{"compound": "amorphous InGaZnO4 quenched at 3 K/ps", "system": "In atom (neighbours O at 2.05, 2.15 and 2.33 Å; nearest metal Ga at 3.20 Å; 1.7 Å from the defect) with the most spin in its sphere at an O vacancy (charge +1; the missing O was bonded to 1 In, 1 Ga and 2 Zn; nearest metals In at 1.7 Å, Ga at 2.0 Å, Zn at 2.3 Å, Zn at 2.6 Å and Ga at 3.5 Å)", "method": "LAK on r2SCAN geometries", "remark": "not checked against measurements; a learned potential made the glass; the isotropic part lacks core polarization; this form is never the stable one in HSE06", "¹¹⁵In isotropic hyperfine coupling constant [MHz]": 6641, "smallest-magnitude principal value of the ¹¹⁵In hyperfine tensor [MHz]": 6529, "¹¹⁵In hyperfine interaction along the principal axis of second-strongest coupling [MHz]": 6530, "¹¹⁵In A-tensor principal value (largest by absolute value) [MHz]": 6865}